First-principles data

LaMn2Si3 (space group Cmcm)
functional: r²SCAN
mean Bader charge (La): 1.40 e
mean Bader charge (Mn): 0.09 e
mean Bader charge (Si): -0.53 e

TbAgSn (space group No. 186)
functional: r²SCAN
mean Bader charge (Tb): 1.54 e
mean Bader charge (Ag): -0.76 e
mean Bader charge (Sn): -0.78 e

Mg₂AgGa₅ (space group No. 139)
functional: r²SCAN
mean Bader charge (Mg): 1.54 e
mean Bader charge (Ag): -0.55 e
mean Bader charge (Ga): -0.51 e

La₂NiFeO₆ (space group No. 12)
functional: r2SCAN+U
mean Bader charge (La): 2.16 e
mean Bader charge (Ni): 1.40 e
mean Bader charge (Fe): 1.93 e
mean Bader charge (O): -1.27 e

Sr2NF (space group R-3m)
functional: r²SCAN
mean Bader charge (Sr): 1.45 e
mean Bader charge (N): -2.00 e
mean Bader charge (F): -0.91 e

LiCuO₂ (space group No. 12)
functional: r²SCAN
mean Bader charge (Li): 0.91 e
mean Bader charge (Cu): 1.27 e
mean Bader charge (O): -1.09 e

PbAl₂Ti₂O₈ (space group No. 147)
functional: r²SCAN
mean Bader charge (Pb): 1.53 e
mean Bader charge (Al): 2.57 e
mean Bader charge (Ti): 2.27 e
mean Bader charge (O): -1.40 e

Ti₂Pd₄Au₃ (space group No. 12)
functional: r²SCAN
mean Bader charge (Ti): 1.60 e
mean Bader charge (Pd): -0.38 e
mean Bader charge (Au): -0.56 e

Rh₂CuIn (space group No. 123)
functional: r²SCAN
mean Bader charge (Rh): -0.45 e
mean Bader charge (Cu): 0.19 e
mean Bader charge (In): 0.71 e

Rb₅UO₆ (space group No. 12)
functional: r²SCAN
mean Bader charge (Rb): 0.83 e
mean Bader charge (U): 2.91 e
mean Bader charge (O): -1.18 e

AgAu₂ (space group No. 71)
functional: r²SCAN
mean Bader charge (Ag): 0.26 e
mean Bader charge (Au): -0.13 e

Ca₂Cu₂Ga (space group No. 15)
functional: r²SCAN
mean Bader charge (Ca): 1.32 e
mean Bader charge (Cu): -0.86 e
mean Bader charge (Ga): -0.92 e